When BaMgAu2Sn (F222, No. 22) is calculated with WC, the N(E) within ~0.4 eV of EF is 0.491 states/eV per atom. We ran HISS on CrO2 (Pa-3) (remark: doubtful) and found that its calculated band gap is 1.6 eV. When ScInS2 (P6_3/mmc, No. 194) is calculated with DFT-PBEsol, the calculated minimum direct band gap is 1.210 eV. We ran DFT-PBEsol on ordered Cd0.5Zn0.5S0.75Se0.25 (Cmm2, No. 35) (uniaxial [010] strain of +2.4%) and found that its mean atomic volume is 23 A^3/atom. We ran MACE-MPA-0 (machine-learned potential) on HfTiAg (P4/nmm) and found that its bulk modulus is 108 GPa. When Fe3As2 (P-3m1, No. 164) is calculated with DFT-PBEsol, the mass density is 8.295 g/cm³, the ⟨dNN⟩ is 2.296 Å, the lattice parameter a is 3.800 Å, the lattice parameter c is 5.081 Å and the mean first-shell distance ⟨R⟩ for the Fe site is 2.353 Å. When Sb3GaP4 (P3m1) is calculated with HISS+SOC, the calculated minimum direct band gap is 1.282 eV and the harmonic mean of the directional hole effective masses is 0.317 m0. We ran PET-OMAD-S (machine-learned potential) on Bi2Ti4O11 (C2/m, No. 12) (uniaxially strained by +1% along [010], zero transverse strain) and found that its total energy per atom referenced to zero strain is 1.201 meV atom⁻¹ and its uniaxial stress (+ tensile, − compressive) is 3.175 GPa. We ran rev-vdW-DF2 on L12 VRh3 (uniaxial [111] strain of -0.75%) and found that its N(E) within ~0.2 eV of EF is 0.607 states/eV per atom, its average electron speed at the Fermi level is 4.829 10⁵ m/s, its total energy per atom referenced to zero strain is 1.195 meV atom⁻¹ and its uniaxial stress (+ tensile, − compressive) is -3.753 GPa. We ran HISS on GaAl3N3P (Cm) (-3% biaxial strain in the (010) plane) and found that its calculated minimum direct band gap is 2.182 eV, its total energy per atom referenced to zero strain is 23.45 meV atom⁻¹ and its average in-plane normal stress (+ tensile, − compressive) is -9.943 GPa. When Co7Al (Fm-3m, No. 225) (uniaxial [001] strain of -1.5%) is calculated with PET-OMat-S (machine-learned potential), the mean atomic volume is 11 A^3/atom. We ran DFT (LDA) on KRbCrH5 (Pmmm, No. 47) (remark: not the ground state; doubtful: it includes the strain energy of another functional's geometry) and found that its enthalpy of formation is -0.2 eV/atom. We ran DFT (r2SCAN) on ordered In0.2Al0.8Sb0.6As0.4 (R3m, No. 160) (with the lattice vectors of GaAl4Sb3As2) and found that its lowest q = 0 optical phonon frequency ν_opt (minus sign if imaginary) is 36.51 cm⁻¹. We ran MS2 on RbKPdCl4 (Pmmm, No. 47) (remark: doubtful: it includes the strain energy of another functional's geometry) and found that its enthalpy of formation is -1.5 eV/atom. When ZrTiSi (P-62m) is calculated with HISS, the N(E) within ~0.2 eV of EF is 0.382 states/eV per atom. We ran rVV10 on WTlOBr4 (C2/m, No. 12) (+0.8% isotropic strain within the (100) plane) (remark: without LO-TO splitting) and found that its ω_max(Γ) is 420 cm⁻¹.